{"compound": "CuAl11", "space_group": "C2/m", "system": "(100) surface, 7.2 Å film", "method": "SevenNet-l3i5 (machine-learned potential)", "γ_surf [J/m^2]": 0.62}
{"compound": "RhNiCuZn", "space_group": "F4̄3m", "system": "(110) surface plane, film thickness 8.2 Å", "method": "LDA", "remark": "doubtful: it includes the strain energy of another functional's geometry", "γ_surf [J/m^2]": 2.07}